Calculated properties

crystal	system	theory	remark	center of the conduction-band Sc d level relative to the valence band edge [eV]	lower edge of the Sc d level in the conduction band relative to the VBM [eV]	E_top − E_VBM for the Sc d level in the conduction band [eV]	Sc d-level occupancy (level in the CB) [%]	weight on the Sc site of the Sc d level in the CB [%]
GaAs (F-43m) with Sc on 3.12% of the Ga sites (6.9×10²⁰ cm⁻³)	periodic array of neutral dopants, at the undoped r2SCAN lattice, no spin-orbit coupling	LAK on r²SCAN geometries	not checked against measurements	2.20	1.87	2.55	0.0	52